Computed values

1. In-Ga-Zn oxide (amorphous, 1:1:2 metal atomic ratio), Ga atom (neighbours O at 1.81, 1.83 and 1.84 Å; H at 1.65 Å; nearest metal Zn at 2.91 Å; 1.65 Å from the defect) at an O vacancy holding one H (charge -1; as H on metal; the missing O was bonded to 1 In, 1 Ga and 2 Zn; nearest metals Zn at 2.0 Å, Ga at 2.0 Å, In at 2.1 Å, Zn at 2.3 Å and Zn at 3.4 Å): r²SCAN (remark: not checked against measurements; a learned potential made the glass; it may ionize in a larger cell; metals trap two of the electrons, and in HSE06 such forms are almost never as stable as charge +1; without the cell's charged background, about 0.2 eV higher per unit of positive charge; with the core hole its sign may differ) initial-state Ga 1s binding-energy shift (relative to its element's mean in the defect-free film) 0.01 eV, initial-state Ga 1s binding-energy shift (relative to the same atom without the defect) 0.21 eV
2. glassy InGaZnO4, Ga atom (bonded to 5 O; 3.28 Å from the defect) at an O vacancy holding two H (charge 0; as two H on metals; the missing O was bonded to 2 In and 1 Ga; nearest metals In at 2.0 Å, Ga at 2.0 Å, In at 2.9 Å, Ga at 3.6 Å and Ga at 3.9 Å): r²SCAN (remark: not checked against measurements; a learned potential made the glass; includes a lasting rearrangement of the glass; with the core hole its sign may differ) initial-state Ga 1s binding-energy shift (relative to its element's mean in the defect-free film) -0.03 eV, initial-state Ga 1s binding-energy shift (relative to the same atom without the defect) -0.07 eV
3. amorphous In-Ga-O with In:Ga = 1:1, Ga atom (bonded to 5 O; to 4 O without the defect; 2.49 Å from the defect) at interstitial H (charge -1; as a hydroxyl; nearest metals Ga at 2.5 Å, Ga at 2.5 Å, Ga at 2.5 Å, In at 2.5 Å and Ga at 3.1 Å): r²SCAN (remark: not checked against measurements; a learned potential made the glass; metals trap two of the electrons, and in HSE06 such forms are almost never as stable as charge +1; includes a lasting rearrangement of the glass; without the cell's charged background, about 0.2 eV higher per unit of positive charge; with the core hole its sign may differ) initial-state Ga 1s binding-energy shift (relative to its element's mean in the defect-free film) -0.03 eV, initial-state Ga 1s binding-energy shift (relative to the same atom without the defect) -0.10 eV
4. glassy Ga2O3, Ga atom (with a share of the trapped electrons; neighbours O at 1.87, 2.00, 2.02 and 2.16 Å; nearest metal Ga at 2.40 Å; 3.44 Å from the defect) at interstitial H (charge -1; as a hydroxyl; nearest metals Ga at 2.5 Å, Ga at 2.5 Å, Ga at 2.6 Å, Ga at 2.7 Å and Ga at 2.7 Å): r²SCAN (remark: not checked against measurements; a learned potential made the glass; metals trap two of the electrons, and in HSE06 such forms are almost never as stable as charge +1; includes a lasting rearrangement of the glass; without the cell's charged background, about 0.2 eV higher per unit of positive charge; with the core hole its sign may differ) initial-state Ga 1s binding-energy shift (relative to its element's mean in the defect-free film) -0.14 eV, initial-state Ga 1s binding-energy shift (relative to the same atom without the defect) -0.02 eV